DFT results

- Ba2BiTaO6 (space group #87), with the lattice vectors of Sr2BiTaO6: PBE mean electron mass 0.55 m_e
- Ga6PAs5 (space group #156), (10-10) in-plane biaxial strain of +2.4%: r2SCAN mean electron mass 0.05 m_e
- Zn2SnSiO6 (space group #146), (0001) in-plane biaxial strain of -1.2%: mBJ mean electron mass 0.37 m_e
- TaVO5 (space group P21/m), +0.5% uniaxial strain along [100]: PBEsol mean electron mass 2.52 m_e
- Hf4Sn2SiGeO16 (space group #47): BLYP mean electron mass 0.36 m_e
- WO3 (space group P4/nmm), +1.5% uniaxial strain along [001]: r2SCAN+rVV10 (remark: doubtful) mean electron mass 0.26 m_e; vs lab value: unstrained WO3 (P21/c): electron mass 0.9 m_e (298 K, approximate value)
- CO2 (space group #46): GLLB-SC mean electron mass 1.17 m_e
- Cs2Ge2Cl3Br3 (space group #8), applied [001]–[010] shear of +0.75%: LDA (remark: doubtful: the gap is so narrow that the bands may be inverted) mean electron mass 0.09 m_e
- Ga4P3As (space group Amm2): PBE (remark: doubtful) mean electron mass 0.17 m_e
- SnSi2Ge3 (space group #21): GLLB-SC (remark: doubtful) mean electron mass 0.15 m_e
- Hf2ZrGeO8 (space group P2/m), -0.5% biaxial strain in the (001) plane: PBEsol mean electron mass 0.55 m_e
- ordered ZnS0.8Te0.2 (space group #119): PBEsol mean electron mass 0.15 m_e